{"compound": "ZrTa2Al4", "space_group": "I4/mmm", "system": "neutral tantalum vacancy, 28 atoms/cell", "method": "PBEsol", "electronic DOS in a window of about ±0.4 eV centered on the Fermi energy [states/eV per atom]": 0.518}
{"compound": "NaCd7O8", "space_group": "Fmmm", "system": "near pair", "method": "r2SCAN", "electronic DOS in a window of about ±0.4 eV centered on the Fermi energy [states/eV per atom]": 0.544, "energy of the pair relative to the two isolated defects [eV]": 0.105}
{"compound": "ZrTi6Sb6", "space_group": "P6/mmm", "method": "BEEF-vdW", "electronic DOS in a window of about ±0.4 eV centered on the Fermi energy [states/eV per atom]": 0.634}
{"compound": "Sc6OsTe2", "space_group": "P-62m", "system": "P substituting for Te, 1 in 6", "method": "PBEsol", "electronic DOS in a window of about ±0.4 eV centered on the Fermi energy [states/eV per atom]": 0.913}
{"compound": "TiPtNi3Al5", "space_group": "P1", "system": "neutral nickel vacancy (next to 8 Al, 2 Ni and 2 Pt), 30 atoms/cell", "method": "PBEsol", "electronic DOS in a window of about ±0.4 eV centered on the Fermi energy [states/eV per atom]": 0.498}
{"compound": "ordered Ta1.5Nb1.5Pt", "space_group": "R32", "method": "optB88-vdW", "electronic DOS in a window of about ±0.4 eV centered on the Fermi energy [states/eV per atom]": 1.040}
{"compound": "CaPd2Sn", "space_group": "P63/mmc", "system": "zinc on the tin site, on 1 of 8 sublattice sites", "method": "rev-vdW-DF2", "electronic DOS in a window of about ±0.4 eV centered on the Fermi energy [states/eV per atom]": 0.488}
{"compound": "zircon-type LuCrO4", "method": "OFR2", "electronic DOS in a window of about ±0.4 eV centered on the Fermi energy [states/eV per atom]": 0.375, "spin polarisation near the Fermi level [%]": 98.42, "highest spin magnetic moment among all atomic sites [μ_B]": 0.922}
{"compound": "VCrB2", "space_group": "Amm2", "system": "neutral boron vacancy (site 2 of 2), 28 atoms/cell", "method": "PBEsol", "electronic DOS in a window of about ±0.4 eV centered on the Fermi energy [states/eV per atom]": 0.486}
{"compound": "YRuCo2Ga4", "space_group": "R-3m", "method": "r²SCAN+SOC", "electronic DOS in a window of about ±0.4 eV centered on the Fermi energy [states/eV per atom]": 0.541}
{"compound": "Y5Ru2Au", "space_group": "Fmmm", "system": "neutral Ru vacancy (site 1 of 2), 32-atom cell", "method": "r2SCAN", "electronic DOS in a window of about ±0.4 eV centered on the Fermi energy [states/eV per atom]": 0.816}
{"compound": "MgCuMn3O8", "space_group": "C2/m", "system": "V substituting for Mn (site 1 of 2), 1 in 6", "method": "r2SCAN", "remark": "doubtful", "electronic DOS in a window of about ±0.4 eV centered on the Fermi energy [states/eV per atom]": 0.349, "spin polarisation near the Fermi level [%]": 38.91, "M_tot per cell [μ_B]": 16.21}
{"compound": "Hf2ZrN", "space_group": "Pnna", "method": "PBEsol", "electronic DOS in a window of about ±0.4 eV centered on the Fermi energy [states/eV per atom]": 0.643}
{"compound": "Ta2W3C5", "space_group": "Amm2", "system": "neutral carbon vacancy (site 3 of 3), 30 atoms/cell", "method": "v2-sregTM", "electronic DOS in a window of about ±0.4 eV centered on the Fermi energy [states/eV per atom]": 0.439}
{"compound": "TaWGe2Si2", "space_group": "P4/mmm", "method": "LDA", "electronic DOS in a window of about ±0.4 eV centered on the Fermi energy [states/eV per atom]": 0.252}
{"compound": "Au2CuZn4", "space_group": "R-3m", "system": "neutral Cu-on-Zn antisite (13-fold site), 28-atom cell", "method": "r2SCAN", "remark": "doubtful", "electronic DOS in a window of about ±0.4 eV centered on the Fermi energy [states/eV per atom]": 0.234}
{"compound": "Zr2V3Ir", "space_group": "P63/mmc", "method": "r2SCAN", "electronic DOS in a window of about ±0.4 eV centered on the Fermi energy [states/eV per atom]": 0.948}
{"compound": "HfPtZn", "space_group": "P-62m", "system": "vanadium on the hafnium site, 16.7% V substitution", "method": "HSE06", "electronic DOS in a window of about ±0.4 eV centered on the Fermi energy [states/eV per atom]": 0.431, "spin polarisation near the Fermi level [%]": -11.54, "M_tot per cell [μ_B]": 2.614, "highest spin magnetic moment among all atomic sites [μ_B]": 2.397}
{"compound": "Ba2Ga3Si", "space_group": "Fmmm", "system": "neutral gallium vacancy (site 1 of 2), 24 atoms/cell", "method": "vdW-DF", "electronic DOS in a window of about ±0.4 eV centered on the Fermi energy [states/eV per atom]": 0.555}
{"compound": "Ti2CrIr", "space_group": "P4/mmm", "system": "manganese on the chromium site, 25% Mn substitution", "method": "r2SCAN", "electronic DOS in a window of about ±0.4 eV centered on the Fermi energy [states/eV per atom]": 0.531, "spin polarisation near the Fermi level [%]": -63.32}
{"compound": "NbRuCu", "space_group": "I4mm", "system": "titanium on the niobium site, on 1 of 9 sublattice sites", "method": "HSE06", "electronic DOS in a window of about ±0.4 eV centered on the Fermi energy [states/eV per atom]": 0.161}
{"compound": "LaAu5", "space_group": "P6/mmm", "method": "LDA", "electronic DOS in a window of about ±0.4 eV centered on the Fermi energy [states/eV per atom]": 0.534}
{"compound": "Hf3TiAl8", "space_group": "R3m", "system": "Zr substituting for Ti, 1 in 4", "method": "HISS", "electronic DOS in a window of about ±0.4 eV centered on the Fermi energy [states/eV per atom]": 0.229}
{"compound": "Rh", "space_group": "Fm-3m", "system": "neutral hydrogen at an interstitial site, 27 atoms/cell", "method": "r2SCAN", "electronic DOS in a window of about ±0.4 eV centered on the Fermi energy [states/eV per atom]": 1.327}
{"compound": "PdCu4", "space_group": "P42/m", "system": "lithium on the copper site (site 2 of 4), on 1 of 32 sublattice sites", "method": "r2SCAN", "electronic DOS in a window of about ±0.4 eV centered on the Fermi energy [states/eV per atom]": 0.295}
{"compound": "Ca2Ir4ZnP3", "space_group": "P-4m2", "method": "HISS", "electronic DOS in a window of about ±0.4 eV centered on the Fermi energy [states/eV per atom]": 0.293}
{"compound": "YPdSn", "space_group": "P31m", "method": "GAM", "remark": "doubtful: it relaxed to a cell whose proportions differ from the given one's by over 8%", "electronic DOS in a window of about ±0.4 eV centered on the Fermi energy [states/eV per atom]": 0.464}
{"compound": "La4Zn3Ga", "space_group": "R-3m", "method": "HSE12s", "electronic DOS in a window of about ±0.4 eV centered on the Fermi energy [states/eV per atom]": 0.819}
{"compound": "ordered Mg0.25Zn0.75Cu", "space_group": "P4/mmm", "method": "HSE06", "electronic DOS in a window of about ±0.4 eV centered on the Fermi energy [states/eV per atom]": 0.219}
{"compound": "Sr2NiGe2", "space_group": "C2/m", "system": "neutral nickel vacancy, 30 atoms/cell", "method": "PBEsol", "electronic DOS in a window of about ±0.4 eV centered on the Fermi energy [states/eV per atom]": 0.606}
{"compound": "Ni3Si", "space_group": "Pm-3m", "system": "Re substituting for Si, 1 in 8", "method": "PBEsol", "electronic DOS in a window of about ±0.4 eV centered on the Fermi energy [states/eV per atom]": 0.642}
{"compound": "3R-NbSe2", "space_group": "R3m", "method": "r²SCAN+SOC", "electronic DOS in a window of about ±0.4 eV centered on the Fermi energy [states/eV per atom]": 0.707}